Simulation summary

r2SCAN molecular dynamics run on Si(100)-(2×1), with one H on each dimer atom, then modified (H replaced by Cl: 3.4 per nm²), recoil ejection of Cl from the surface, kick along the outward normal to the Cl atom, which has 1 Cl-Si bond to the surface and is outermost, 1.18 nm² cell at 0 K, one trajectory after a recoil of 5.028 eV finished: Cl kinetic energy perpendicular to the surface at 10.18 fs = 4.07 eV, Cl kinetic energy perpendicular to the surface at 22.56 fs = 2.73 eV, Cl kinetic energy perpendicular to the surface at 37.96 fs = 1.64 eV, Cl kinetic energy perpendicular to the surface at 55.56 fs = 0.97 eV, Cl kinetic energy perpendicular to the surface at 79.76 fs = 0.61 eV
r2SCAN molecular dynamics run on (110) surface of copper, initially bare, with 2.8 chlorine atoms added per square nanometer, recoil ejection of Cl from the surface, one trajectory with 4.061 eV imparted along the outward normal to the topmost atom, Cl, held to the surface by 2 Cl-Cu bonds, 0.72 nm² surface cell at 0 K finished: Cl kinetic energy perpendicular to the surface at 13 fs = 3.22 eV, Cl kinetic energy perpendicular to the surface at 24.46 fs = 2.32 eV, Cl kinetic energy perpendicular to the surface at 41.22 fs = 1.45 eV, Cl kinetic energy perpendicular to the surface at 62.52 fs = 0.90 eV, Cl kinetic energy perpendicular to the surface at 84.13 fs = 0.63 eV, Cl kinetic energy perpendicular to the surface at 115.39 fs = 0.44 eV
r2SCAN molecular dynamics run on amorphous HfO2 with 6.7 OH per nm², then modified (OH replaced by Cl: 0.8 per nm²), recoil ejection of Cl from the surface, 1.19 nm² slab at 0 K, outermost Cl with 1 bond to substrate Hf, launched at 6.414 eV along the outward normal, single run (remark: the fragment may still share charge with the slab where its flight was stopped; a learned potential made the glass) finished: Cl kinetic energy perpendicular to the surface at 8.8 fs = 5.86 eV, Cl kinetic energy perpendicular to the surface at 17.8 fs = 5.00 eV, Cl kinetic energy perpendicular to the surface at 28.3 fs = 4.18 eV, Cl kinetic energy perpendicular to the surface at 38.8 fs = 3.57 eV, Cl kinetic energy perpendicular to the surface at 50.8 fs = 3.06 eV
r2SCAN molecular dynamics run on H/Si0.5Ge0.5(100)-(2×1) (1 H per dimer atom) + HCl (1.6 nm⁻²), recoil ejection of Cl from the surface, 1.22 nm² slab at 0 K, outermost Cl with 1 bond to substrate Si, launched at 4.934 eV along the outward normal, single run finished: Cl kinetic energy perpendicular to the surface at 10.24 fs = 4.03 eV, Cl kinetic energy perpendicular to the surface at 22.65 fs = 2.74 eV, Cl kinetic energy perpendicular to the surface at 38.05 fs = 1.69 eV, Cl kinetic energy perpendicular to the surface at 55.65 fs = 1.03 eV, Cl kinetic energy perpendicular to the surface at 77.65 fs = 0.71 eV
r2SCAN molecular dynamics run on α-cristobalite SiO2(101) with 4.9 single silanols per nm², then modified (added HCl: 0.6 per nm²), recoil ejection of Cl from the surface, kick along the outward normal to the Cl atom, which has 1 Cl-Si bond to the surface and lies 1.59 Å below the highest atom, 1.63 nm² cell at 0 K, one trajectory after a recoil of 6.793 eV finished: Cl kinetic energy perpendicular to the surface at 8.79 fs = 5.61 eV, Cl kinetic energy perpendicular to the surface at 19.29 fs = 3.92 eV, Cl kinetic energy perpendicular to the surface at 31.29 fs = 2.66 eV, Cl kinetic energy perpendicular to the surface at 44.79 fs = 1.92 eV, Cl kinetic energy perpendicular to the surface at 61.29 fs = 1.43 eV, Cl kinetic energy perpendicular to the surface at 80.79 fs = 1.10 eV